DFT results

BLYP predicts that a neutral Cl vacancy in CaCl2 [Fm-3m] (24-atom cell, Cl-rich) (remark: doubtful: it includes the strain energy of another functional's geometry) has a ΔE_f of 4.16 eV.
r²SCAN gives a neutral P interstitial in KMgP [P4/nmm] (24-atom cell, from the pure elements) (remark: doubtful: it includes the strain energy of another functional's geometry) a ΔE_f of 2.04 eV.
r²SCAN gives the neutral As vacancy (site 1 of 5) in monoclinic Al3As5In2 [Cm] (30-atom cell, μ_i = μ_i(pure element)) (remark: doubtful) a ΔE_f of 4.50 eV.
PET-MAD-S 1.6 (machine-learned potential) predicts that neutral antisite W on the Si sublattice (next to 2 Mo, 5 Si and 3 Ta) in monoclinic MoSi6TaW [Cm] (27-atom cell, μ_i = μ_i(pure element)) has a ΔE_f of 2.48 eV.
PBE predicts that a neutral Al vacancy (site 1 of 3) in Al6P5N [P31m] (36-atom cell, from the pure elements) has a ΔE_f of 4.56 eV.
r²SCAN predicts that neutral antisite Mo on the Ni sublattice in orthorhombic MoNiPt [Imm2] (27-atom cell, μ_i = μ_i(pure element)) has a ΔE_f of 1.08 eV.
PET-MAD-S 1.6 (machine-learned potential) gives the neutral S vacancy in rock salt lead sulfide (Pb-rich environment, 32 atoms per supercell) a ΔE_f of 1.55 eV.
PET-OMat-S (machine-learned potential) predicts that a neutral Si-on-C antisite in Si4GeC3 [P-43m] (32-atom cell, from the pure elements) has a ΔE_f of 0.70 eV.
PBE gives a neutral O interstitial in NbMoS2Se2 [P3m1] (under -0.8% of biaxial strain in the (0001) plane, 24-atom cell, from the pure elements) (remark: doubtful: it includes the strain energy of another functional's geometry) a ΔE_f of -0.40 eV.
optB88-vdW predicts that the neutral Li interstitial in monoclinic AsCa2Mg4N3 [Cm] (50-atom cell, μ_i = μ_i(pure element)) (remark: doubtful: it includes the strain energy of another functional's geometry) has a ΔE_f of 0.75 eV.
r²SCAN predicts that a neutral Cs interstitial in vacancy-ordered double perovskite Cs2MoCl6 [Fm-3m] (36-atom cell, from the pure elements) (remark: doubtful: it includes the strain energy of another functional's geometry) has a ΔE_f of -2.77 eV.
PBEsol gives the neutral O vacancy (site 3 of 3) in orthorhombic tridymite (silica) [C2221] (O-rich environment, 36 atoms per supercell) (remark: doubtful) a ΔE_f of 5.16 eV.